Computed values

crystal	space group	case	method	remark	result
Ni2Si	Pnma	He trapped at a vacancy of Ni, the lowest of the inequivalent Ni sites, He next to 5 Si and 8 Ni	r2SCAN+rVV10 on rescaled r2SCAN geometries	not checked against measurements; includes the vacancy's move to another kind of site	binding energy of interstitial He to the vacancy (positive if they attract, without zero-point energy) 2.99 eV; binding energy of interstitial He to the vacancy (positive if they attract, with zero-point energy from r2SCAN) 3.01 eV
a-InGaZnO (In:Ga:Zn = 3:1:2)	-	O atom (bonded to 2 In, 1 Ga and 1 Zn; 2.77 Å from the defect) at an O vacancy with one H 4.0 Å away (charge -1; as H on metal; the missing O was bonded to 2 In and 2 Zn; the metals nearest to the vacant site are In at 1.3 Å, In at 1.7 Å, In at 2.8 Å, Zn at 3.8 Å and Ga at 3.8 Å)	LAK on r2SCAN geometries	such values missed their lab check; a learned potential made the glass; metals trap two of the electrons, and in HSE06 such forms are almost never as stable as charge +1	quadrupole coupling C_Q of ¹⁷O 1.41 MHz
hydroxylated α-quartz SiO₂(0001) (9.7 geminal silanols/nm²)	-	ordered monolayer of the silanetriol C7H10O3Si (O-H* + R-Si(OH)3 → O-Si(OH)2R* + H2O, R = benzyl), 3.25 molecules/nm², 2 per cell	rev-vdW-DF2	this kind of calculation missed its lab check; such changes were mostly too negative; the silanes aren't cross-linked	change in work function on coating (the step in the vacuum level, with no band bending) -0.62 eV
bilayer of α-In2Se3-type Al2Te3 (fourfold side down) in AbBcA CaAbC stacking	-	sites labeled bottom to top, uppercase for anions and lowercase for cations	DFT (LDA)	not checked against measurements; rough, as the gap is nearly or fully closed	energy relative to AbBcA BcCaB stacking 8.15 meV per unit cell; interlayer spacing between the facing atomic planes 3.339 Å; electrostatic potential step (vacuum above minus below) -2050.4 mV; interlayer shear mode of rigid layers 12.0 cm-1; interlayer breathing mode of rigid layers 22.1 cm-1